Computed values

| Compound | Space group | System | Functional | Remark | Result |
|---|---|---|---|---|---|
| MnPt₇ | Fm-3m | - | MACE-MPA-0 (machine-learned potential) | not the ground state | formation enthalpy -0.20 eV per atom |
| HfSi2GeO8 | Cmm2 | at 3 GPa | optB88-vdW | - | calculated electronic band gap 2.53 eV |